gaseous Rh(dmae), name: (2-dimethylaminoethoxo)rhodium / binary-encounter-Bethe (BEB) theory on G0W0 levels//ωB97X-D3(BJ) (remark: not checked against measurements; a ground state's spin is unsure; spin-contaminated) / total electron-impact ionization cross section at 8 eV: 0.729 Å² / total electron-impact ionization cross section at 10 eV: 2.23 Å² / total electron-impact ionization cross section at 12 eV: 3.95 Å² / total electron-impact ionization cross section at 15 eV: 6.72 Å² / total electron-impact ionization cross section at 20 eV: 11.8 Å² / total electron-impact ionization cross section at 30 eV: 18.8 Å²